With r²SCAN, we obtain for Cr2Si (Pmmn) a theoretical density of 5.93 g/cm3, an energy relative to competing phases of 95 meV/atom, a cohesive energy of 3.98 eV atom⁻¹ and a N(EF) of 0.49 per eV per atom.